Calculated properties

Ta4AlC3 [P63/mmc], (10-10) surface
functional: RPBE
O adsorption energy (RPBE): -1.839 eV

LaPt2Al [Pnma]
functional: r²SCAN
incompressibility: 112 GPa

SrGaAlSe4 [P4/nbm]
functional: r²SCAN
formation energy: -1.35 eV atom⁻¹

Co4 Ni3 [#176], nitrogen at an interstitial site
functional: r²SCAN
binding energy for single-N insertion: -0.91 eV
volume occupied by a single inserted N atom: 8.3 Å³
net spin moment change of the simulation cell after inserting one nitrogen atom: -0.30 μB

iseite (Mn2Mo3O8), neutral oxygen-site vacancy, O-rich limit
functional: r²SCAN
E_f: 4.72 eV

Ni4 U1 Zn1 (110) surface [#216]
functional: r²SCAN
surface energy: 1.95 J/m2

Ni1 Si1 Sr2 [#38]
functional: r²SCAN
formation energy: -0.33 eV atom⁻¹

MgTa2N4 [Cmcm], interstitial Zn
functional: the study of a defect (r2SCAN, against HSE06's band edges)
defect formation energy (DFE) with EF at the center of the band gap, under defect-favoring growth conditions: 1.41 eV
interstitial formation energy at mid-gap (elemental reference): 1.41 eV

Ba1 Ga2 Sb2 [#62], copper at an interstitial site
functional: a hydrogen-like model (on r2SCAN+rVV10's band mass)
remark: a hydrogen-like estimate
donor level below the CBM: 0.01 eV
deepest defect level measured from the nearest band edge: 0.01 eV

ordered TiGe0.5Si1.5 [#59]
functional: GGA-PBEsol
rigidity modulus: 106 GPa
Young's modulus E: 252 GPa

Hf5O2N5 [C2/m]
functional: r²SCAN
formation energy: -2.32 eV atom⁻¹

KPt4Ga4 [I422], (310) surface
functional: r²SCAN
WF: 4.01 eV

Nb3Pd [Cmmm]
functional: r²SCAN
computed bandgap energy: 0.00 eV

A-site-ordered spinel CuInCr4S8
functional: r²SCAN
V/N: 18.2 Å^3/atom

scheelite-type CaZnF4
functional: PBE0
computed bandgap energy: 8.39 eV

Nb3S4 [P63/m], (0001) surface
functional: RPBE
H adsorption energy (RPBE): -0.85 eV